Calculated properties

fluorite CdF2 | DFT-r2SCAN | ρ: 6.385 g/cc | mean nearest-neighbor separation: 2.333 Å | lattice constant a: 5.388 Å | mean interatomic distance between cadmium and its 8 nearest neighbouring atoms: 2.333 Å; vs observed: density 6.382 g/cm³ (293 K), a = 5.389 Å (fluorite)
intermetallic CaCu2Al3 (space group P6/mmm) | DFT-r2SCAN | ρ: 4.057 g/cc | mean nearest-neighbor separation: 2.645 Å | lattice constant a: 5.379 Å | c-axis lattice parameter: 4.053 Å | average distance from the Al site to its 8 nearest neighbors: 2.621 Å
intermetallic NbMo2In9 (space group Fmmm) | DFT-r2SCAN | ρ: 8.964 g/cc | mean nearest-neighbor separation: 2.941 Å | lattice constant a: 5.911 Å | cell length b: 9.303 Å | c-axis lattice parameter: 17.76 Å | mean interatomic distance between molybdenum and its 12 nearest neighbouring atoms: 3.066 Å
Pb3As4 (space group P-43m) | DFT-r2SCAN | ρ: 7.180 g/cc | mean nearest-neighbor separation: 2.745 Å | lattice constant a: 5.973 Å | average distance from the Pb site to its 4 nearest neighbors: 2.745 Å